First-principles data

MoS2, 2D sheet, two layers, turned 180°, S over Mo / optB86b-vdW / ionization potential: 5.59 eV
WS2, 2D sheet, two layers, turned 180°, S over S / LDA / ionization potential: 5.80 eV